Task: estimate the HSE06+SOC result for electrons as charge carriers in RbLi2(NH2)3 [Cmcm, #63].
Answer: highest power factor over relaxation time (300 K) 2.9 ×10¹⁰ W/(m K² s), highest power factor over relaxation time (600 K) 8.0 ×10¹⁰ W/(m K² s) and highest power factor over relaxation time (900 K) 14 ×10¹⁰ W/(m K² s)

Q: What does HSE06+SOC give for holes in HgMoO4 [C2/c]?
A: The highest power factor over relaxation time (300 K) is 12 ×10¹⁰ W/(m K² s), the highest power factor over relaxation time (600 K) is 32 ×10¹⁰ W/(m K² s) and the highest power factor over relaxation time (900 K) is 45 ×10¹⁰ W/(m K² s).

Q: What does HSE06+SOC give for holes in Ba3In4O9 [R32]?
A: The highest power factor over relaxation time (300 K) is 29 ×10¹⁰ W/(m K² s), the highest power factor over relaxation time (600 K) is 33 ×10¹⁰ W/(m K² s) and the highest power factor over relaxation time (900 K) is 37 ×10¹⁰ W/(m K² s).

Q: What does r2SCAN+SOC give for electrons in Ba3CaPdO6 [R-3c] (remark: The electrons are so heavy that they may hop rather than move in bands, which the calculation assumes)?
A: The highest power factor over relaxation time (300 K) is 12 ×10¹⁰ W/(m K² s), the highest power factor over relaxation time (600 K) is 13 ×10¹⁰ W/(m K² s) and the highest power factor over relaxation time (900 K) is 11 ×10¹⁰ W/(m K² s).

Task: estimate the r2SCAN+SOC result for electrons in YAgMgTe3 [P21/m] (remark: The undoped crystal's own electrons and holes change the coefficient by 10 μV/K or more up to 10¹⁹ per cm³ at 900 K, and the second set's often at heavier doping and lower temperature too. Those values hang on the gap, and on giving electrons and holes the same relaxation time. r2SCAN usually makes a gap too narrow. HSE06 gives these bands a gap of 0.89 eV).
Answer: highest power factor over relaxation time (300 K) 4.6 ×10¹⁰ W/(m K² s), highest power factor over relaxation time (600 K) 11 ×10¹⁰ W/(m K² s) and highest power factor over relaxation time (900 K) 16 ×10¹⁰ W/(m K² s)

Task: estimate the HSE06+SOC result for electrons in Zn2NBr [Pna21].
Answer: highest power factor over relaxation time (300 K) 2.0 ×10¹⁰ W/(m K² s), highest power factor over relaxation time (600 K) 5.6 ×10¹⁰ W/(m K² s) and highest power factor over relaxation time (900 K) 10 ×10¹⁰ W/(m K² s)

Q: What does HSE06+SOC give for valence-band holes in bismuth sulphide (Bi2S3) [C2/m, #12]?
A: The highest power factor over relaxation time (300 K) is 5.9 ×10¹⁰ W/(m K² s), the highest power factor over relaxation time (600 K) is 14 ×10¹⁰ W/(m K² s) and the highest power factor over relaxation time (900 K) is 23 ×10¹⁰ W/(m K² s).

Q: What does r2SCAN+SOC give for electrons as charge carriers in pyrochlore bismuth tin oxide [Fd-3m, #227]?
A: The highest power factor over relaxation time (with a coefficient of at least 100 microvolt per K, 300 K) is 2.8 ×10¹⁰ W/(m K² s).

Q: What does r2SCAN+SOC give for valence-band holes in Bi2Se2S [R-3m, #166] (remark: The undoped crystal's own electrons and holes change the coefficient by 10 μV/K or more up to 10¹⁸ per cm³ at 300 K, up to 10¹⁹ at 600 K and up to 10²⁰ at 900 K, and the second set's often at heavier doping and lower temperature too. Those values, of which some even have their sign reversed, hang on the gap, and on giving electrons and holes the same relaxation time. r2SCAN usually makes a gap too narrow. HSE06 gives these bands a gap of 0.13 eV)?
A: The highest power factor over relaxation time (with a coefficient of at least 100 microvolt per K, 300 K) is 16 ×10¹⁰ W/(m K² s).

Task: estimate the r2SCAN+SOC result for electrons in GeS2 [P42/nmc].
Answer: highest power factor over relaxation time (300 K) 19 ×10¹⁰ W/(m K² s), highest power factor over relaxation time (600 K) 56 ×10¹⁰ W/(m K² s) and highest power factor over relaxation time (900 K) 95 ×10¹⁰ W/(m K² s)

Task: estimate the HSE06+SOC result for electrons as charge carriers in germanium(II) sulfide (GeS) [P4/nmm, #129].
Answer: highest power factor over relaxation time (with a coefficient of at least 100 microvolt per K, 300 K) 56 ×10¹⁰ W/(m K² s)

Q: What does r2SCAN+SOC give for valence-band holes in tungstia (WO3) [P212121, #19]?
A: The highest power factor over relaxation time (300 K) is 17 ×10¹⁰ W/(m K² s), the highest power factor over relaxation time (600 K) is 43 ×10¹⁰ W/(m K² s) and the highest power factor over relaxation time (900 K) is 62 ×10¹⁰ W/(m K² s).

Q: What does r2SCAN+SOC give for valence-band holes in AlGeTe [R-3m, #166] (remark: The undoped crystal's own electrons and holes change the coefficient by 10 μV/K or more up to 10¹⁸ per cm³ at 900 K, and the second set's often at heavier doping and lower temperature too. Those values hang on the gap, and on giving electrons and holes the same relaxation time. r2SCAN usually makes a gap too narrow. HSE06 gives these bands a gap of 1.20 eV)?
A: The highest power factor over relaxation time (300 K) is 3.6 ×10¹⁰ W/(m K² s), the highest power factor over relaxation time (600 K) is 9.7 ×10¹⁰ W/(m K² s) and the highest power factor over relaxation time (900 K) is 17 ×10¹⁰ W/(m K² s).

Task: estimate the r2SCAN+SOC result for valence-band holes in AgRhGeS4 [Imma, #74] (remark: The undoped crystal's own electrons and holes change the coefficient by 10 μV/K or more up to 10¹⁹ per cm³ at 900 K, and the second set's often at heavier doping and lower temperature too. Those values hang on the gap, and on giving electrons and holes the same relaxation time. r2SCAN usually makes a gap too narrow. HSE06 gives these bands a gap of 1.52 eV).
Answer: highest power factor over relaxation time (with a coefficient of at least 100 microvolt per K, 300 K) 12 ×10¹⁰ W/(m K² s)

Task: estimate the r2SCAN+SOC result for electrons as charge carriers in Bi2Cu2O2TeSe [P4mm, #99] (remark: The undoped crystal's own electrons and holes change the coefficient by 10 μV/K or more up to 10¹⁹ per cm³ at 300 K, up to 10²⁰ at 600 K and up to 10²⁰ at 900 K, and the second set's often at heavier doping and lower temperature too. Those values, of which some even have their sign reversed, hang on the gap, and on giving electrons and holes the same relaxation time. r2SCAN usually makes a gap too narrow. HSE06 gives these bands a gap of 0.25 eV).
Answer: highest power factor over relaxation time (with a coefficient of at least 100 microvolt per K, 900 K) 50 ×10¹⁰ W/(m K² s)

Task: estimate the HSE06+SOC result for electrons as charge carriers in anhydrite II (anhydrous calcium sulfate).
Answer: highest power factor over relaxation time (with a coefficient of at least 100 microvolt per K, 600 K) 8.2 ×10¹⁰ W/(m K² s) and highest power factor over relaxation time (with a coefficient of at least 100 microvolt per K, 900 K) 16 ×10¹⁰ W/(m K² s)

Q: What does HSE06+SOC give for holes in Ag2HfF6 [P-62m] (remark: The holes are so heavy that they may hop rather than move in bands, which the calculation assumes)?
A: The highest power factor over relaxation time (300 K) is 9.3 ×10¹⁰ W/(m K² s), the highest power factor over relaxation time (600 K) is 12 ×10¹⁰ W/(m K² s) and the highest power factor over relaxation time (900 K) is 12 ×10¹⁰ W/(m K² s).

Task: estimate the r2SCAN+SOC result for valence-band holes in AgCuGa2O4 [P-6m2, #187] (remark: The undoped crystal's own electrons and holes change the coefficient by 10 μV/K or more up to 10¹⁹ per cm³ at 600 K and up to 10²⁰ at 900 K, and the second set's often at heavier doping and lower temperature too. Those values, of which some even have their sign reversed, hang on the gap, and on giving electrons and holes the same relaxation time. r2SCAN usually makes a gap too narrow. HSE06 gives these bands a gap of 1.64 eV).
Answer: highest power factor over relaxation time (300 K) 37 ×10¹⁰ W/(m K² s), highest power factor over relaxation time (600 K) 52 ×10¹⁰ W/(m K² s) and highest power factor over relaxation time (900 K) 60 ×10¹⁰ W/(m K² s)

Q: What does r2SCAN+SOC give for electrons as charge carriers in YNiBC [P4/nmm, #129] (remark: The undoped crystal's own electrons and holes change the coefficient by 10 μV/K or more up to 10²¹ per cm³ at 300 K, up to 10²¹ at 600 K and up to 10²¹ at 900 K, and the second set's often at heavier doping and lower temperature too. Those values hang on the overlap, and on giving electrons and holes the same relaxation time. r2SCAN can close a real gap. HSE06 gives these bands no gap)?
A: The highest power factor over relaxation time (300 K) is 0.56 ×10¹⁰ W/(m K² s), the highest power factor over relaxation time (600 K) is 1.7 ×10¹⁰ W/(m K² s) and the highest power factor over relaxation time (900 K) is 4.2 ×10¹⁰ W/(m K² s).

Task: estimate the r2SCAN+SOC result for electrons in Y2MgPdO6 [P21/c].
Answer: highest power factor over relaxation time (300 K) 13 ×10¹⁰ W/(m K² s), highest power factor over relaxation time (600 K) 21 ×10¹⁰ W/(m K² s) and highest power factor over relaxation time (900 K) 22 ×10¹⁰ W/(m K² s)

Task: estimate the r2SCAN+SOC result for electrons as charge carriers in lead(II) zirconate (PbZrO3) [R-3, #148].
Answer: highest power factor over relaxation time (300 K) 26 ×10¹⁰ W/(m K² s), highest power factor over relaxation time (600 K) 44 ×10¹⁰ W/(m K² s) and highest power factor over relaxation time (900 K) 49 ×10¹⁰ W/(m K² s)

Q: What does HSE06+SOC give for valence-band holes in CZSiS (Cu2ZnSiS4) [Pmn21, #31]?
A: The highest power factor over relaxation time (with a coefficient of at least 100 microvolt per K, 300 K) is 5.3 ×10¹⁰ W/(m K² s).

Task: estimate the r2SCAN+SOC result for valence-band holes in cadmium tetrahydroborate (Cd(BH4)2) [P42nm, #102].
Answer: highest power factor over relaxation time (300 K) 27 ×10¹⁰ W/(m K² s), highest power factor over relaxation time (600 K) 51 ×10¹⁰ W/(m K² s) and highest power factor over relaxation time (900 K) 55 ×10¹⁰ W/(m K² s)

Task: estimate the HSE06+SOC result for electrons as charge carriers in InSiS3 [C2/m, #12].
Answer: highest power factor over relaxation time (300 K) 12 ×10¹⁰ W/(m K² s), highest power factor over relaxation time (600 K) 35 ×10¹⁰ W/(m K² s) and highest power factor over relaxation time (900 K) 58 ×10¹⁰ W/(m K² s)

Q: What does HSE06+SOC give for electrons as charge carriers in Cu2InAlSe4 [I-42m, #121]?
A: The highest power factor over relaxation time (300 K) is 1.4 ×10¹⁰ W/(m K² s), the highest power factor over relaxation time (600 K) is 5.4 ×10¹⁰ W/(m K² s) and the highest power factor over relaxation time (900 K) is 14 ×10¹⁰ W/(m K² s).

Task: estimate the r2SCAN+SOC result for valence-band holes in Li2B6O9F2 [Cc, #9] (remark: The holes are so heavy that they may hop rather than move in bands, which the calculation assumes).
Answer: highest power factor over relaxation time (300 K) 5.9 ×10¹⁰ W/(m K² s), highest power factor over relaxation time (600 K) 5.9 ×10¹⁰ W/(m K² s) and highest power factor over relaxation time (900 K) 5.5 ×10¹⁰ W/(m K² s)

Q: What does r2SCAN+SOC give for electrons as charge carriers in InAlSe2 [I4/mcm, #140] (remark: The undoped crystal's own electrons and holes change the coefficient by 10 μV/K or more up to 10²⁰ per cm³ at 300 K, up to 10²⁰ at 600 K and up to 10²⁰ at 900 K, and the second set's often at heavier doping and lower temperature too. Those values, of which some even have their sign reversed, hang on the overlap, and on giving electrons and holes the same relaxation time. r2SCAN can close a real gap. HSE06 gives these bands no gap)?
A: The highest power factor over relaxation time (300 K) is 1.5 ×10¹⁰ W/(m K² s), the highest power factor over relaxation time (600 K) is 5.0 ×10¹⁰ W/(m K² s) and the highest power factor over relaxation time (900 K) is 8.9 ×10¹⁰ W/(m K² s).

Q: What does HSE06+SOC give for holes in ScTaO4 [C2/c]?
A: The highest power factor over relaxation time (300 K) is 14 ×10¹⁰ W/(m K² s), the highest power factor over relaxation time (600 K) is 26 ×10¹⁰ W/(m K² s) and the highest power factor over relaxation time (900 K) is 34 ×10¹⁰ W/(m K² s).

Task: estimate the HSE06+SOC result for valence-band holes in MgAl2Te3Se [P1, #1].
Answer: highest power factor over relaxation time (300 K) 13 ×10¹⁰ W/(m K² s), highest power factor over relaxation time (600 K) 30 ×10¹⁰ W/(m K² s) and highest power factor over relaxation time (900 K) 38 ×10¹⁰ W/(m K² s)

Task: estimate the r2SCAN+SOC result for valence-band holes in Ca(SCN)2·2H2O [Pnma, #62].
Answer: highest power factor over relaxation time (300 K) 20 ×10¹⁰ W/(m K² s), highest power factor over relaxation time (600 K) 35 ×10¹⁰ W/(m K² s) and highest power factor over relaxation time (900 K) 44 ×10¹⁰ W/(m K² s)

Task: estimate the r2SCAN+SOC result for holes in Sr2MgTeO6 [C2/m].
Answer: highest power factor over relaxation time (300 K) 28 ×10¹⁰ W/(m K² s), highest power factor over relaxation time (600 K) 51 ×10¹⁰ W/(m K² s) and highest power factor over relaxation time (900 K) 60 ×10¹⁰ W/(m K² s)

Task: estimate the HSE06+SOC result for valence-band holes in SrAl2Se4 [Cccm, #66].
Answer: highest power factor over relaxation time (300 K) 15 ×10¹⁰ W/(m K² s), highest power factor over relaxation time (600 K) 31 ×10¹⁰ W/(m K² s) and highest power factor over relaxation time (900 K) 41 ×10¹⁰ W/(m K² s)